Simulation summary

[LDA (VWN)] PbRu2SrO6 in No. 123, at 2 GPa: density of electronic states g(E) within roughly 0.2 eV on either side of the Fermi level = 1.024 states/eV per atom